compound & symmetry & case & functional & PBE-optimized volume [Å³/atom] & formation energy ΔE$_{f}$ at the Perdew–Burke–Ernzerhof level [eV per atom] & maximum atomic magnetic moment (PBE) [Bohr magnetons] \\
\hline
NaNi2GeO6 & C2/m & compare: mixture & DFT-PBE & 12.31 & -1.205 & 0.37 \\